crystal & symmetry & theory & result \\
\hline
YTm$_{3}$O$_{6}$ & No. 148 & GGA-PBE & cell volume per atom 15 Å3/atom \\
Zn$_{2}$Co$_{15}$Lu$_{2}$ & No. 166 & r²SCAN & cell volume per atom 13 Å3/atom \\
NiVAs & No. 62 & r²SCAN & density 7.72 g cm⁻³; decomposition energy ΔE$_{d}$ (compound minus competing phases) -22 meV per atom; E$_{coh}$ 4.57 eV per atom; DOS at the Fermi level 0.41 per eV per atom \\
PbF$_{2}$ & No. 12 & GGA-PBE & net spin moment 0.0 μB/atom \\